r²SCAN predicts that a (110)-oriented surface of cubic RhNiZn2 (space group Fm-3m) (film thickness 6.2 Å) has a surface energy σ of 1.81 J m⁻².
HSEsol predicts that the (010) surface of Sr3Al2Si2 (space group Immm) (4.8 Å film) (remark: doubtful: it includes the strain energy of another functional's geometry) has a surface energy σ of 0.82 J m⁻².
PET-MAD-S 1.6 (machine-learned potential) gives a (010)-oriented surface of monoclinic CsMgInAs2 (space group C2/m) (film thickness 6.6 Å) a surface energy σ of 0.56 J m⁻².
PBEsol+D3(BJ) predicts that a (10-11)-oriented surface of trigonal CaZn2Bi2 (space group P-3m1) (film thickness 10.4 Å) (remark: doubtful: it includes the strain energy of another functional's geometry) has a surface energy σ of 0.65 J m⁻².
r²SCAN gives the (110) surface of ScHfIrCo (space group F-43m) (4.5 Å film) a surface energy σ of 1.96 J m⁻².
r²SCAN+SOC gives the (11-20) surface of NbWSi2C4 (space group P3m1) (4.7 Å film) (remark: doubtful: it includes the strain energy of another functional's geometry) a surface energy σ of 2.07 J m⁻².
PBEsol gives the (11-20) surface of Co3NiCu3 (space group R3m) (6.2 Å film) a surface energy σ of 2.44 J m⁻².
HSE06 predicts that a (010)-oriented surface of monoclinic Au2Ag7Ga2 (space group C2/m) (film thickness 8.0 Å) (remark: doubtful: it includes the strain energy of another functional's geometry) has a surface energy σ of 1.03 J m⁻².
MACE-MPA-0 (machine-learned potential) predicts that a (11-20)-oriented surface of trigonal MgZn2P2 (space group P-3m1) (film thickness 9.8 Å) has a surface energy σ of 0.70 J m⁻².
HSE12s+SOC gives a (100)-oriented surface of tetragonal Mg2IrSi2 (space group P4/mbm) (film thickness 15.5 Å) (remark: doubtful: it includes the strain energy of another functional's geometry) a surface energy σ of 1.82 J m⁻².
BLYP predicts that a (101)-oriented surface of tetragonal La5In3 (space group I4/mcm) (film thickness 13.8 Å) (remark: doubtful: it includes the strain energy of another functional's geometry) has a surface energy σ of 0.63 J m⁻².
r²SCAN predicts that a (100)-oriented surface of tetragonal AgAl (space group P4/nmm) (film thickness 5.7 Å) has a surface energy σ of 1.04 J m⁻².